Fe5Pd5Pt2 (space group C2/m) / r2SCAN meta-GGA / total magnetic moment per atom 1.5 μ_B/atom
Cu2Al6O5(BO3)4 (space group Cm) / r2SCAN+U / total magnetic moment per atom 0.0 μ_B/atom
Pb2Cu7(AsO4)6 (space group P-1) / r2SCAN+U / total magnetic moment per atom 0.0 μ_B/atom
Y8PtIn3 (space group P6_3mc) / r2SCAN meta-GGA / total magnetic moment per atom 0.0 μ_B/atom
Fe6CoPt5 (space group Immm) / r2SCAN meta-GGA / total magnetic moment per atom 1.9 μ_B/atom
La2YCoIn (space group P4/mmm) / r2SCAN meta-GGA / total magnetic moment per atom 0.0 μ_B/atom
TaFeSi (space group Pnma) / r2SCAN meta-GGA / total magnetic moment per atom 0.0 μ_B/atom
Sc3CoRu2Sn3 (space group P-62m) / r2SCAN meta-GGA / total magnetic moment per atom 0.1 μ_B/atom
CaBi4Cu3O12 (space group Im-3) / r2SCAN+U / total magnetic moment per atom 0.0 μ_B/atom
Li2MnSiO4 (space group Pmn21) / r2SCAN+U / total magnetic moment per atom 0.0 μ_B/atom
BaSrCu2O4 (space group P4/mmm) / r2SCAN+U / total magnetic moment per atom 0.0 μ_B/atom
MgCoF5 (space group P2_1/c) / r2SCAN+U / total magnetic moment per atom 0.0 μ_B/atom